Simulation summary

When Co substituting for Ru in RuPdGa2 [Fm-3m] (1 in 8) is calculated with PBEsol+DMFT, the highest long-lived on-site d-electron moment in the paramagnetic (PM) phase is 0.418 μB and the max. instantaneous d moment is 1.446 μB. When C2 N1 Te3 Y6 [C2/m, No. 12] is calculated with hybrid DFT (HSE06), the calculated bandgap energy is 0.00 eV. We ran rVV10 on Mg substituting for Sb (next to 3 Se and 3 Te) in Sb2Se2Te [R3m] (1 in 14) and found that its calculated maximum gap around the Fermi energy is 0.219 eV and its calculated E_gap (HOMO-LUMO) is 0.000 eV. When C3 La1 Se3 Y5 [Cm, No. 8] is calculated with DFT (r2SCAN), the bulk modulus K is 98 GPa. When a neutral hafnium-on-vanadium antisite (site 1 of 4) in HfV8W3 intermetallic [P3m1, No. 156] (36-atom cell) is calculated with r2SCAN+rVV10, the average DOS within approximately ±0.4 eV of the Fermi level is 0.662 states/eV per atom. When phosphorus at the magnesium position in NaCl-type MgSe (1 in 16) is calculated with TPSS (remark: doubtful: it includes the strain energy of another functional's geometry), the energy of substitution is 4.58 eV. We ran SCAN+rVV10 on neutral interstitial antimony in Ba1 Mo1 O6 Sb1 [P312, No. 149] (27-atom cell) and found that its average DOS within approximately ±0.4 eV of the Fermi level is 0.167 states/eV per atom. When lithium at the zinc position in La3Zn2Ga intermetallic [P4/mmm, No. 123] (1 in 8) is calculated with DFT (r2SCAN), the lattice constant a is 3.746 angstrom, the length of lattice vector c is 11.44 angstrom, the avg. dopant–NN distance (8 neighbors) is 3.359 angstrom and the relative variation of the volume per atom is 0.742 %. We ran OFR2 on Sn substituting for Mg in MgAg4Al2 [R-3m] (1 in 4) and found that its average DOS within approximately ±0.4 eV of the Fermi level is 0.321 states/eV per atom. When the (110) surface of Ba5Bi2O2 [C2/m] (10.3 Å film) is calculated with r2SCAN+D3(BJ)-ATM, the surface energy per unit area is 0.49 J/m^2. When FeN2 [Pnnm] is calculated with hybrid DFT (HSE06), the average DOS within approximately ±0.4 eV of the Fermi level is 0.184 states/eV per atom. When a thin film exposing the (001) face of rubidium silver sulfide (RbAgS3) (about 10 Å thick (on the ordered crystal's own axes), with O for the outermost S) is calculated with sX-LDA, the ionization potential (IP) is 4.66 eV. We ran DFT-PBEsol on a thin film exposing the (10-10) face of Mg3RhCu2In3 intermetallic (about 13 Å thick (on the ordered crystal's own axes), with Hg for the outermost In) and found that its calculated bandgap energy is 0.00 eV. We ran DFT (r2SCAN) on a neutral nitrogen monovacancy (next to 3 Y and 3 Zr) in yttrium zirconium nitride (Y2Zr2N3) [P-1, No. 2] (35-atom cell) and found that its mean outward displacement of first-shell atoms from the defect site is 0.081 angstrom and its greatest distance moved by any host atom is 0.109 angstrom. We ran HISS on the (0001) surface of hexagonal LaH3O3 [P63/m] (7.6 Å film) and found that its ionization potential (IP) is 7.26 eV. We ran mTASK on a (100) slab of calcium zirconium oxide (Ca2ZrO4) [Pbam, No. 55] (14.2 Å film) and found that its electron affinity (EA) is 0.64 eV. We ran DFT (LDA) on a (010) slab of zirconium nickel silicide (Zr2NiSi2) [C2/m, No. 12] (7.7 Å film) and found that its average DOS within approximately ±0.2 eV of the Fermi level is 0.767 states/eV per atom. We ran HISS on the (100) surface of Sr2CoPtO6 [I4/m] (10.5 Å film) and found that its maximum atom-resolved spin moment is 2.637 μB. When magnesium silver tin telluride (MgAg2SnTe4) [I-42m, No. 121] is calculated with SevenNet-l3i5 (machine-learned potential), the formation energy per atom is -0.34 eV/atom. We ran DFT-PBEsol on a (311) slab of diamond cubic Si [Fd-3m, No. 227] (16.4 Å film, hydrogen-capped) and found that its excess energy per unit surface area vs. the bulk and free H2 molecules is 0.396 J/m^2. When Pt substituting for Co in CoAg2Al2 [R3m] (1 in 7) is calculated with DFT-PBEsol, the energy of substitution is -1.44 eV. When a (11-20) slab of PtAgBi6 intermetallic [R-3, No. 148] (3.5 Å film) is calculated with hybrid DFT (HSE06), the average DOS within approximately ±0.2 eV of the Fermi level is 0.301 states/eV per atom. We ran vdW-DF on Al substituting for Sn in La6Sn2NO [Fm-3m] (1 in 8) (remark: doubtful: it includes the strain energy of another functional's geometry) and found that its energy of substitution is 0.86 eV. We ran DFT-PBEsol on a substitutional molybdenum impurity in Cu [Fm-3m, No. 225] (1 in 27) and found that its average DOS within approximately ±0.4 eV of the Fermi level is 0.497 states/eV per atom, its spin polarisation in the vicinity of the Fermi level is 0.02 % and its maximum atom-resolved spin moment is 0.470 μB.